Computed values

Crystal, System, Theory, Remark, Bond length averaged over the stretching bonds [Å]
hydroxylated (101) face of α-cristobalite SiO2 with 4.9 OH nm⁻² present as single silanols, "band of the O-H stretch of weakly hydrogen-bonded OH bonded to Si (one mode per cell) at the reacting site after the step Mo(CO)6 → Mo(CO)5* + CO, 1.6 nm² cell", rev-vdW-DF2, the product may have lower forms, 0.973
clean Si(111)-2×2 with adatoms, "band of the antisymmetric P-H stretch of PH2 bonded to Si (one mode per cell) at the reacting site after the step PH3(g) → PH2* + H* (at an adatom and the nearest rest atom (bare Si and bare Si)), 1.5 nm² cell", rev-vdW-DF2, the product may have lower forms, 1.437
β-Si3N4(0001) functionalized with NH2 at 6.0/nm² and NH at 6.0/nm², "band of the antisymmetric N-H stretch of weakly hydrogen-bonded NH2 bonded to Si (4 modes per cell) at the reacting site before the step N-H* + SiMe3(NMe2) → N-SiMe2(NMe2)* + CH4, 1.5 nm² cell", rev-vdW-DF2, -, 1.021